Calculated properties

Selenium-site iodine (I$_{\mathrm{Se}}$) in AlNaSe$_2$ (#15) (on 1 of 16 sublattice sites) was studied in DFT-HSE06, where its computed maximum gap around the Fermi energy equals 2.399 eV, its computed energy gap between occupied and unoccupied states equals 0.710 eV, its total spin magnetic moment of the cell equals 1 Bohr magnetons and its maximum local spin moment equals 0.215 Bohr magnetons.